r2SCAN+rVV10 predicts that a surface N atom (bonded to 2 H and 2 Si; donating 2 H bonds to N; 1.4 Å below the adsorbate-free surface's top heavy atom) beside intact adsorbed GeCl4 on β-Si3N4(0001) termination carrying 6.0 NH2 + 6.0 NH per nm² (surface coverage 0.67 nm⁻²) (remark: a bond of the surface opens) has a r(N-H) of 1.05 Å, a smallest bonded N–Si distance of 1.81 Å, a length of the longest nitrogen–silicon bond of 1.82 Å and a shortest donated H···N hydrogen-bond length of 1.77 Å.